When Mg2CoIn8 (#123) is calculated with r2SCAN meta-GGA, the volume is 23 Å3/atom.